Simulation summary

Formula; Space group; Case; Functional; Result
(110) Rh4Ir surface; I4/m, tetragonal; slab thickness = 4.2 Å; PBEsol; density of states within about 0.2 eV of the Fermi level 2.239 states/eV per atom
Zn3Mo; Pm-3m, cubic; Mo_Zn× center, 32-atom cell, Zn-rich growth conditions; SOGGA11; formation energy 1.03 eV
ordered Hf0.7Zr0.3; Immm, orthorhombic; -; SevenNet-l3i5 (machine-learned potential); formation energy 0.05 eV/atom
(100) Ag2ThBa2Se5 surface; C2/m, monoclinic; slab thickness = 12.7 Å; HSE03; calculated band gap 1.83 eV